Simulation summary

AgCuTiF8 in P3m1, pressure: 12 GPa; PBEsol+DMFT; max. long-lived d moment (PM state): 0.977 μB; largest instantaneous d-electron local moment: 0.992 μB; effective mass enhancement: 1.000
Ni2Nb in Fd-3m; PBEsol+DMFT; max. long-lived d moment (PM state): 0.300 μB; largest instantaneous d-electron local moment: 1.782 μB; effective mass enhancement: 1.358
Ni4La2Sb2CN in C2/m, uniaxial [010] strain of -1.5%; PBEsol+DMFT; max. long-lived d moment (PM state): 0.109 μB; largest instantaneous d-electron local moment: 1.038 μB; effective mass enhancement: 1.294
V2CSb in P6_3/mmc; PBEsol+DMFT; max. long-lived d moment (PM state): 0.267 μB; largest instantaneous d-electron local moment: 1.828 μB; effective mass enhancement: 1.281
FeCo4In5 in P4/mmm; PBEsol+DMFT; max. long-lived d moment (PM state): 1.789 μB; largest instantaneous d-electron local moment: 2.270 μB; effective mass enhancement: 2.825
FeMn2Pt3 in P3m1; PBEsol+DMFT (remark: not the ground state); max. long-lived d moment (PM state): 3.728 μB; largest instantaneous d-electron local moment: 3.858 μB
CrVC in P-31m; PBEsol+DMFT; max. long-lived d moment (PM state): 0.353 μB; largest instantaneous d-electron local moment: 1.969 μB; effective mass enhancement: 1.377
NiGe in F-43m; PBEsol+DMFT; max. long-lived d moment (PM state): 0.039 μB; largest instantaneous d-electron local moment: 0.989 μB; effective mass enhancement: 1.159
Sn4AuNi2 in R-3m, +1.2% (11-20) biaxial strain; PBEsol+DMFT; max. long-lived d moment (PM state): 0.028 μB; largest instantaneous d-electron local moment: 0.955 μB; effective mass enhancement: 1.119
Ni3Pt4Mn in I4/mmm; PBEsol+DMFT; max. long-lived d moment (PM state): 3.678 μB; largest instantaneous d-electron local moment: 3.834 μB
VCu2NaS4 in P-42m, uniaxial [110] strain of -1.2%; PBEsol+DMFT; max. long-lived d moment (PM state): 0.058 μB; largest instantaneous d-electron local moment: 1.702 μB
Ni5Cr3 in Cmmm; PBEsol+DMFT; max. long-lived d moment (PM state): 1.389 μB; largest instantaneous d-electron local moment: 2.454 μB; effective mass enhancement: 2.159
Ni2CaSb2 in I4/mmm; PBEsol+DMFT; max. long-lived d moment (PM state): 0.050 μB; largest instantaneous d-electron local moment: 0.921 μB; effective mass enhancement: 1.239
PtCo3N in P-4m2; PBEsol+DMFT (remark: not the ground state); max. long-lived d moment (PM state): 0.790 μB; largest instantaneous d-electron local moment: 1.612 μB; effective mass enhancement: 2.227
MnHf4 in Ibam, +1% (001) biaxial strain; PBEsol+DMFT; max. long-lived d moment (PM state): 0.637 μB; largest instantaneous d-electron local moment: 2.069 μB; effective mass enhancement: 1.242
ScIrCoGe in F-43m; PBEsol+DMFT; max. long-lived d moment (PM state): 0.836 μB; largest instantaneous d-electron local moment: 1.539 μB; effective mass enhancement: 2.630
Ga2CrSb2 in Ibam; PBEsol+DMFT; max. long-lived d moment (PM state): 2.189 μB; largest instantaneous d-electron local moment: 2.780 μB
MnNi2 in C2/m, +1.5% uniaxial strain along [010]; PBEsol+DMFT; max. long-lived d moment (PM state): 3.310 μB; largest instantaneous d-electron local moment: 3.524 μB
Ru2Ge3 in R-3c, +1% (10-10) biaxial strain; PBEsol+DMFT; max. long-lived d moment (PM state): 0.000 μB; largest instantaneous d-electron local moment: 1.422 μB
VZr8 in I4/mmm; PBEsol+DMFT; max. long-lived d moment (PM state): 1.772 μB; largest instantaneous d-electron local moment: 2.486 μB
FeCo2Si in Fm-3m, uniaxial [111] strain of +3%, laterally clamped; PBEsol+DMFT; max. long-lived d moment (PM state): 2.517 μB; largest instantaneous d-electron local moment: 2.723 μB
CuSrBr4 in I4/mcm; PBEsol+DMFT; max. long-lived d moment (PM state): 0.048 μB; largest instantaneous d-electron local moment: 0.336 μB; effective mass enhancement: 1.009
Au5Mo in P2/m, +1.6% (001) biaxial strain; PBEsol+DMFT; max. long-lived d moment (PM state): 2.019 μB; largest instantaneous d-electron local moment: 2.653 μB
GaMo2C MAX phase in P6_3/mmc; PBEsol+DMFT; max. long-lived d moment (PM state): 0.110 μB; largest instantaneous d-electron local moment: 1.748 μB; effective mass enhancement: 1.094